{"formula": "Ca3AgSn2", "sg": "P4/mmm", "xc": "HSE06 hybrid DFT", "electronic density of states near the Fermi level (within about 0.2 eV) [states/eV per atom]": 0.370}
{"formula": "CoPt3", "sg": "Pm-3m", "case": "-1.5% biaxial strain in the (001) plane", "xc": "DFT-LDA", "electronic density of states near the Fermi level (within about 0.2 eV) [states/eV per atom]": 1.437, "mean carrier speed at the Fermi energy [10⁵ m/s]": 3.086, "DOS spin polarization near EF [%]": -40.90, "maximum local spin moment [μ_B]": 1.964, "experiment": "unstrained CoPt3 (Cu3Au type, Pm-3m): ordered moment = 1.64 μB (for Co, atomically ordered)"}
{"formula": "SrPtSb", "sg": "P6̄m2, no. 187", "xc": "LDA+SOC", "electronic density of states near the Fermi level (within about 0.2 eV) [states/eV per atom]": 0.518, "mean carrier speed at the Fermi energy [10⁵ m/s]": 5.715}
{"formula": "Rh3In4", "sg": "R-3m", "xc": "DFT-LDA", "electronic density of states near the Fermi level (within about 0.2 eV) [states/eV per atom]": 0.515}
{"formula": "A15 Nb₃Si", "case": "+1% uniaxial deformation along [110]", "xc": "WC", "electronic density of states near the Fermi level (within about 0.2 eV) [states/eV per atom]": 1.365}
{"formula": "HfPdAgIn", "sg": "F-43m", "xc": "r2SCAN meta-GGA", "electronic density of states near the Fermi level (within about 0.2 eV) [states/eV per atom]": 0.358, "mean carrier speed at the Fermi energy [10⁵ m/s]": 5.801, "intraband plasma frequency ωp (isotropic average) [eV]": 4.280, "direction-averaged resistivity scaling figure of merit (ρ0λ) [10⁻¹⁶ Ω m²]": 16.40}
{"formula": "Mg₂In", "sg": "I4/mmm, no. 139", "xc": "HSE06 hybrid DFT", "remark": "doubtful", "electronic density of states near the Fermi level (within about 0.2 eV) [states/eV per atom]": 0.308}
{"formula": "MgPt₄PdSb", "sg": "P4/mmm, no. 123", "xc": "r2SCAN meta-GGA", "electronic density of states near the Fermi level (within about 0.2 eV) [states/eV per atom]": 0.345}
{"formula": "Y₂RuSi", "sg": "Amm2, no. 38", "xc": "WC", "electronic density of states near the Fermi level (within about 0.2 eV) [states/eV per atom]": 0.620, "mean carrier speed at the Fermi energy [10⁵ m/s]": 3.020}
{"formula": "GaSb₃Se₄Te₂", "sg": "R3m, no. 160", "case": "ε_biax = +0.8% in the (0001) plane", "xc": "rev-vdW-DF2", "electronic density of states near the Fermi level (within about 0.2 eV) [states/eV per atom]": 0.086}
{"formula": "RhNiSb", "sg": "P4/nmm", "xc": "AM05", "electronic density of states near the Fermi level (within about 0.2 eV) [states/eV per atom]": 0.163}
{"formula": "Hf₃S", "sg": "R3̄c, no. 167", "xc": "MS1", "electronic density of states near the Fermi level (within about 0.2 eV) [states/eV per atom]": 0.604}